Simulation summary

We ran DFT-r2SCAN on neutral Nb_{i} in NaBaNb2O6 (No. 65) (30-site supercell) and found that its largest shift of a host atom is 0.849 Å. When neutral C_{i} in Pd3NiSb8 (No. 148) (24-site supercell) is calculated with DFT-r2SCAN, the largest shift of a host atom is 0.473 Å. We ran r²SCAN+rVV10 on neutral Cu_{i} in WOI3 (No. 136) (40-site supercell) and found that its largest shift of a host atom is 0.186 Å. We ran DFT-r2SCAN on neutral H_{i} in Zr2Ta2WC5 (No. 12) (30-site supercell) and found that its largest shift of a host atom is 0.132 Å. We ran DFT-r2SCAN on neutral N_{i} in TaFePt14 (No. 123) (32-site supercell) and found that its largest shift of a host atom is 0.174 Å. We ran DFT-r2SCAN on neutral B_{i} in LaAg5 (No. 216) (24-site supercell) and found that its largest shift of a host atom is 0.489 Å. We ran DFT-r2SCAN on neutral H_{i} in NbW6Mo5 (No. 71) (24-site supercell) and found that its largest shift of a host atom is 0.073 Å. We ran DFT-r2SCAN on neutral O_{i} in Ti5TaC5 (No. 2) (33-site supercell) and found that its largest shift of a host atom is 0.113 Å. When a neutral In-on-Ga antisite in In3GaN2As2 (Cm) (48-atom cell) is calculated with DFT-r2SCAN, the largest shift of a host atom is 0.190 Å. When neutral H_{i} in Ca4NBiSe (No. 63) (28-site supercell) is calculated with DFT-r2SCAN, the largest shift of a host atom is 0.692 Å. When a neutral Au interstitial in Au3In (Pm-3m) (32-atom cell) is calculated with DFT-r2SCAN, the largest shift of a host atom is 0.520 Å. We ran DFT-HSE06 on neutral S_{i} in MgZn5S5Se (No. 8) (36-site supercell) and found that its largest shift of a host atom is 1.131 Å. When neutral O_{i} in In6GaN7 (No. 44) (28-site supercell) is calculated with DFT-r2SCAN, the largest shift of a host atom is 0.634 Å. We ran DFT-r2SCAN on neutral Bi_{i} in Bi3O4Br (No. 123) (32-site supercell) and found that its largest shift of a host atom is 1.352 Å. When neutral V_{Cr} (15-fold site) in Cr3CAs (No. 63) (30-site supercell) is calculated with DFT-PBEsol (remark: not the ground state; doubtful), the largest shift of a host atom is 0.126 Å. We ran DFT-r2SCAN on neutral Li_{i} in BaScIrO6 (No. 149) (27-site supercell) and found that its largest shift of a host atom is 0.169 Å. When neutral In_{i} in InAl5PAs5 (No. 1) (36-site supercell) is calculated with DFT-r2SCAN, the largest shift of a host atom is 0.285 Å. When a neutral As interstitial in In3GaAs3Sb (P1) (32-atom cell) is calculated with DFT-r2SCAN, the largest shift of a host atom is 1.281 Å. We ran DFT-r2SCAN on neutral Zn_{i} in Zr4ZnN3 (No. 194) (48-site supercell) and found that its largest shift of a host atom is 1.329 Å. When neutral V_{Nb} (site 2 of 3) in Nb5W2 (No. 139) (35-site supercell) is calculated with DFT-r2SCAN, the largest shift of a host atom is 0.090 Å. We ran DFT-r2SCAN on neutral P_{i} in Y8ZnP3Te4 (No. 166) (32-site supercell) and found that its largest shift of a host atom is 2.491 Å. We ran DFT-HSE06 on a neutral O interstitial in La3SbO7 (Cmcm) (44-atom cell) and found that its largest shift of a host atom is 0.745 Å. When a neutral Cu interstitial in Ga5AlAs2Sb4 (Pmm2) (24-atom cell) is calculated with DFT-r2SCAN, the largest shift of a host atom is 0.075 Å. We ran DFT-r2SCAN on neutral C_{i} in ScTaFe4 (No. 216) (24-site supercell) and found that its largest shift of a host atom is 0.481 Å.